Ru3GaGe2 in P4/mmm
functional: DFT-r2SCAN
phonon-limited resistivity at 300 K along the most conductive direction (r2SCAN): 6.78 μΩ cm

ordered AlSb0.5P0.5 in I-42d, gap: own, wavelength: 589, thickness: 500
functional: r²SCAN with independent particles and r²SCANh's gap, where absorption reaches 1 per μm
remark: 1.03 eV above the gap
E(α = 1 μm⁻¹): 2.97 eV

Ca3Re4Ge4 in I-43m
functional: DFT-PBEsol
formation energy: -0.09 eV atom⁻¹

orthorhombic magnesium germanium nitride, temperature: 300, mass of: Ge, mass: 28.1
functional: Boltzmann equation in r²SCAN, with Ge's mass set to 28.1
wave-like tunneling fraction of the lattice thermal conductivity at 300 K from the Boltzmann transport equation in r2SCAN with the mass of one element altered: 0.48 %
relative weight of four-phonon processes in the scattering of heat-conducting phonons at 300 K after changing the mass of one atomic species (r2SCAN Boltzmann transport): 2.3 %
κ-weighted median phonon MFP at 300 K with mass substitution on one element (Boltzmann transport, r2SCAN meta-GGA): 222.2 nm
r2SCAN phonon thermal conductivity in the a direction at 300 K from Boltzmann transport theory with one element's mass artificially altered: 76.47 W/m·K
κ_L along b at 300 K (r2SCAN, phonon BTE, modified mass for one element): 76.66 W/m·K
lattice thermal conductivity along the c axis at 300 K (BTE, r2SCAN, one element's mass modified): 78.48 W/m·K

C15b HfNi5
functional: r²SCAN+rVV10
computed energy gap: 0.00 eV

ordered In0.5Al0.5Se in I4/mcm, (110)-oriented surface
functional: DFT-r2SCAN
valence band maximum below the vacuum level: 4.99 eV

Y5Mg4Ru4 in I4/m
functional: DFT-r2SCAN
magnetization M: 0.00 μB per atom

ordered Mg0.5Cd0.5Te in P-4m2
functional: Boltzmann equation in r²SCAN+rVV10
relative coherence contribution to the lattice thermal conductivity at 300 K (BTE, r2SCAN): 0.90 %
lattice thermal conductivity anisotropy ratio κ_max/κ_min at 300 K (BTE, r2SCAN): 1.14
300 K lattice thermal conductivity (LTC) in the lowest-κ direction from r2SCAN Boltzmann transport calculations: 4.85 W/m·K
average phonon linewidth-to-frequency ratio at 300 K from the Boltzmann transport equation with r2SCAN: 1.33 %
κ_l,avg (300 K, phonon BTE, r2SCAN): 5.29 W/m·K

InTi3N2 in P6_3/mmc
functional: r²SCAN+DMFT at 600 K with no U on the anions
optical spectral weight ratio SW_DMFT/SW_band (0.5 eV cutoff): 101 %
DMFT luminous transmittance of a 10 nm thick metallic film: 26 %
share of incident solar energy absorbed by a flat surface in DMFT: 40.4 %
α_DMFT(λ = 5000 nm): 24.7 per μm
R(5000 nm) from DMFT: 83 %
paramagnetic gap from the DMFT optics calculation: 0.0 eV

MoTeS in P-3m1
functional: r²SCAN+rVV10
formation energy: -0.57 eV atom⁻¹

spinel CdRh2O4
functional: DFT-r2SCAN
elastic shear modulus: 44 GPa
Young modulus: 122 GPa

ternary skutterudite Ge3Ir2Se3 in R-3, (10-11) surface
functional: r²SCAN+rVV10
E_surf: 1.22 J m-2

Zr2Ir in I4/mcm, (111)-oriented surface
functional: DFT-r2SCAN
work function φ: 3.84 eV

Ba4MnTiO8 in Cmmm
functional: harmonic phonons in HSE06 (as a correction to r²SCAN's, with PBEsol+U's Born charges)
average phonon frequency (HSE06): 284.8 1/cm
HSE06 zero-point energy: 53.0 meV atom⁻¹
phonon ω_min over cell-doubling q (HSE06, < 0 if imaginary): 23 1/cm
phonon ω_max (HSE06): 714 1/cm

SrRh4Si3 in P4/mmm
functional: DFT-r2SCAN
root-mean-square band velocity at E_F: 5.84 10⁵ m/s
unscreened plasma frequency along a: 4.24 eV
Drude plasma frequency for E ∥ b: 4.24 eV
ω_p,c: 4.32 eV

Mg5Ru in C2/m
functional: DFT-r2SCAN
magnetization M: 0.00 μB per atom

Li2MgGeO4 (lithium magnesium germanate) in Pc
functional: DFT-r2SCAN
formation energy: -2.36 eV atom⁻¹

chalcopyrite magnesium silicon phosphide in I-42d
functional: GW (G₀W₀@r²SCAN)
computed energy gap: 2.31 eV
experiment: band gap = 2.03 eV (chalcopyrite, 298 K, pseudodirect, E perpendicular to c, photoconductivity)

Zr6ON5 in C2/m
functional: DFT-r2SCAN
cell volume per atom: 12.1 Å^3/atom

ZnGa2GeN4 in Pmn2_1
functional: r²SCAN, for one domain at 0 K
absolute c-axis piezoelectric strain coefficient d_33: 2.5 pC/N

Pb2PtO6 in Pnnm
functional: a fit to the RPA's screening (on r²SCAN's bands)
inverse range of the dielectric screening: 1.29 Å⁻¹

zinc-blende beryllium polonide in F-43m
functional: DD-RSH-CAM with spin-orbit coupling
offset of the lowest direct gap above the band gap calculated with DD-RSH-CAM: 0.34 eV

Nb5Ge3 in I4/mcm, (411)-oriented surface
functional: DFT-r2SCAN
work function φ: 4.04 eV

Ga2MoO6 in P4_2/mnm
functional: DFT-r2SCAN
computed energy gap: 1.01 eV